Crystal  Symmetry  Case  Method  Remark  Result
B-Ta2O5  C2/c  interstitial Pt, in the growth that favours it most, with chemical potentials relative to the elements of 0 eV for Pt  r2SCAN with HSE06 band edges  a lower state may be missing; not checked against measurements  ΔEf(q = +3) with the Fermi energy at the VBM -4.51 eV; ΔEf(q = +2) with the Fermi energy at the VBM -2.11 eV; ΔEf(q = +1) with the Fermi energy at the VBM 1.07 eV; ΔEf(q = 0) with the Fermi energy at the VBM 3.36 eV
gaseous Ni(EtCp)H  -  name: (ethylcyclopentadienyl)hydridonickel  ωB97X-D3(BJ)  -  ZPE 4.002 eV